a tetragonal PbZr$_{0.5}$Ti$_{0.5}$O$_3$(001) thin film (space group P4mm) with gold (001) top and bottom electrodes shorted together (16 cation planes thick, ending in (Zr,Ti)O2 below and PbO above, ordered alloy, fcc Au strained to fit the film, abrupt single-domain model, polarized away from the top interface, planes counted from the interface that the polarization points away from) was studied in r2SCAN+rVV10 (remark: not checked against measurements), where its N(E$_F$) in cation plane 13 equals 0.00013 per eV per cation, its N(E$_F$) in cation plane 14 equals 0.0052 per eV per cation, its N(E$_F$) in cation plane 15 equals 0.011 per eV per cation and its N(E$_F$) in cation plane 16 equals 0.12 per eV per cation. Within DD-r2SCAN, a C interstitial next to S substituting for C ($\mathrm{C_{i}}$–$\mathrm{S_{C}}$) in 4H-SiC (No. 186) (on the hexagonal site of C, net spin 1 μB at charge +1 and 0 μB at charge 0, in a metastable form at charge 0) (remark: such values missed their lab check) is found to have a relaxation energy in charge state +1, from the equilibrium geometry of charge state 0 of 0.62 eV, a S (q = +1, from the q = 0 geometry) of 15, an effective phonon energy ħΩ in charge state +1, along the +1/0 configuration coordinate of 36 meV, a relaxation energy in charge state 0, from the equilibrium geometry of charge state +1 of 0.53 eV, a S (q = 0, from the q = +1 geometry) of 10 and an effective phonon energy ħΩ in charge state 0, along the +1/0 configuration coordinate of 46 meV. La substituting for B ($\mathrm{La_{B}}$) in c-BP (charge +1, 1 unpaired electron, La relaxed off the site, no free-carrier scattering, 1e20 defects/cm³) was studied in HSE06 (partly with r2SCAN force constants) + T-matrix and Boltzmann transport (remark: the same calculation in r2SCAN missed its lab check on dopants that give free carriers; leaves out scattering by the defect's spin or reorientation; rough, as its electronic state depends on the k-points), where its mode-averaged phonon-defect scattering rate at ν = 1.5 THz equals 52 ns⁻¹, its mode-averaged phonon-defect scattering rate at ν = 2 THz equals 43 ns⁻¹, its mode-averaged phonon-defect scattering rate at ν = 3 THz equals 170 ns⁻¹, its mode-averaged phonon-defect scattering rate at ν = 4 THz equals 64 ns⁻¹, its mode-averaged phonon-defect scattering rate at ν = 6 THz equals 120 ns⁻¹ and its mode-averaged phonon-defect scattering rate at ν = 8 THz equals 170 ns⁻¹. gaseous SiPh (name: phenylsilicon) was studied in G0W0@ωB97X-D3(BJ)//ωB97X-D3(BJ) (remark: not checked against measurements), where its E$_B$ of occupied level 13 (numbered from the HOMO, degenerate levels grouped) equals 15.9 eV, its E$_B$ of occupied level 14 (numbered from the HOMO, degenerate levels grouped) equals 17.6 eV, its E$_B$ of occupied level 15 (numbered from the HOMO, degenerate levels grouped) equals 19.8 eV, its E$_B$ of occupied level 16 (numbered from the HOMO, degenerate levels grouped) equals 23.7 eV and its E$_B$ of occupied level 17 (numbered from the HOMO, degenerate levels grouped) equals 26.6 eV.